Neutral aluminum on the vanadium site (site 1 of 2) in MgV4AlC2 in P-6m2 (32-atom cell, from the pure elements) was studied in DFT-HSE06 (remark: doubtful: it includes the strain energy of another functional's geometry), where its formation energy E_f equals 1.6 eV. Within MACE-MPA-0 (machine-learned potential), a neutral platinum vacancy in RhCo6Pt in P4/mmm (32-atom cell, from the pure elements) is found to have a formation energy E_f of 2.3 eV. Within r2SCAN+rVV10+SOC, a neutral gallium vacancy in Ca5MgGa2 in Fmmm (32-atom cell, from the pure elements) is found to have a formation energy E_f of 1.4 eV. The neutral titanium self-interstitial in Ti3InN2 in P6_3/mmc (48-atom cell, from the pure elements) was studied in PET-OMat-S (machine-learned potential), where its formation energy E_f equals 5.6 eV. Within DFT-r2SCAN, a neutral titanium vacancy in ZrTiPd in P4/mmm (54-atom cell, from the pure elements) is found to have a formation energy E_f of 2.6 eV. A neutral strontium vacancy (site 2 of 3) in Sr7Au3 in P6_3mc (40-atom cell, Sr-rich) was studied in MACE-MPA-0 (machine-learned potential), where its formation energy E_f equals 1.4 eV. Within DFT-HSE06, a neutral N vacancy in SrRh2B2N in I4/mmm (30-atom cell, from the pure elements) (remark: doubtful: it includes the strain energy of another functional's geometry) is found to have a formation energy E_f of 1.0 eV. A neutral S interstitial in Ba3Nb2S7 in I4/mmm (24-atom cell, from the pure elements) was studied in DFT-r2SCAN, where its formation energy E_f equals 0.7 eV. A neutral Cd-on-Zn antisite (site 4 of 4) in Mg3CdZn4S8 in P3m1 (64-atom cell, from the pure elements) was studied in DFT-HSE06 (remark: doubtful: it includes the strain energy of another functional's geometry), where its formation energy E_f equals 0.4 eV. A neutral germanium vacancy (site 4 of 5) in ordered Ge1.25Si1.75C in P1 (32-atom cell, from the pure elements) was studied in DFT-r2SCAN (remark: doubtful: a label or description may not fit the structure that was computed), where its formation energy E_f equals 0.3 eV. Within r2SCAN+SOC, a neutral tellurium vacancy in Pb2Sn2Se3Te in Pmmm (32-atom cell, from the pure elements) (remark: doubtful: it includes the strain energy of another functional's geometry) is found to have a formation energy E_f of 2.0 eV. Within DFT-PBEsol, a neutral ruthenium vacancy (14-fold site) in VRu3Si2 in P4/mmm (24-atom cell, from the pure elements) is found to have a formation energy E_f of 2.3 eV. A neutral H interstitial in Zr5S2 in P-1 (28-atom cell, S-rich) was studied in DFT-PBEsol, where its formation energy E_f equals -0.7 eV. Within MACE-MPA-0 (machine-learned potential), neutral manganese on the palladium site (site 5 of 5) in Mn3Pd12Sb in P4/mmm (32-atom cell, from the pure elements) is found to have a formation energy E_f of 0.2 eV. Within DFT-HSE06, a neutral tantalum vacancy in TaRu2Rh in P4/mmm (32-atom cell, from the pure elements) (remark: doubtful: it includes the strain energy of another functional's geometry) is found to have a formation energy E_f of 5.9 eV. Neutral antimony on the vanadium site in V4Co5Sb5 in I-4 (28-atom cell, from the pure elements) was studied in SevenNet-0 (machine-learned potential), where its formation energy E_f equals 0.7 eV.